Computed values

Compound & System & Method & Remark & Reaction energy (from the free gas and the empty glass, negative if favourable) [eV] \\
\hline
phosphosilicate glass with one P to eight Si (modelled as Si32P4O74) & reaction Si-O + HCl → Si-Cl + H-O of one molecule with one Si-O bond, at one 1.63 Å bond picked for a low transition state, with the attacked Si bonded to 4 O, and the leaving O to 2 Si at an angle of 127° to the bond & r2SCAN on r2SCAN+rVV10 geometries & the same calculation in r2SCAN+rVV10 missed its lab check on reaction energies; the glass is a bond-switching model & 0.45 \\